PBEsol gives a single Cu adatom on two layers of pseudomorphic Ag on Mo(110) (remark: not checked against measurements; probably depends on the cell's size; the added element's arrangement is assumed) an adatom migration barrier for hopping in the most favourable direction of 0.332 eV.
PBEsol gives a single Mo adatom on Cu(111) with Sn in a quarter of its top layer (remark: not checked against measurements; functionals disagree on its spin; the added element's arrangement is assumed) an adatom migration barrier for hopping in the most favourable direction of 0.442 eV.
r2SCAN+rVV10 predicts that a single Cu adatom on Ta-substituted Ru(0001) (Ta in 1/4 of the top layer) (remark: not checked against measurements; the added element's arrangement is assumed) has an adatom migration barrier for hopping in the most favourable direction of 0.344 eV.
RPBE predicts that a single Mo adatom on W(110) with Ga in a quarter of its top layer (remark: not checked against measurements; the added element's arrangement is assumed) has an adatom migration barrier for hopping in the most favourable direction of 1.450 eV.
RPBE gives an isolated Ir adatom on Ir(111) with in-surface Ge at a concentration of 1/4 ML (remark: not checked against measurements; the adatom is metastable, as it's lower once it enters or rearranges the surface; the adatom is partly embedded, or the surface buckles under it; the added element's arrangement is assumed) an adatom migration barrier for hopping in the most favourable direction of 0.470 eV and an E_exch, barrier for swapping with a top-layer atom of 0.185 eV.
r2SCAN+rVV10 predicts that an isolated Mo adatom on the single-layer Co0.75Mo0.25/Co(0001) surface alloy (remark: not checked against measurements; the added element's arrangement is assumed) has an adatom migration barrier for hopping in the most favourable direction of 0.221 eV.
RPBE gives Ir/Rh(100) (single adatom) (remark: the same calculation in r2SCAN+rVV10 missed its lab check on barriers; functionals disagree on its spin) an adatom migration barrier for hopping in the most favourable direction of 1.076 eV and an E_exch, barrier for swapping with a top-layer atom of 0.817 eV.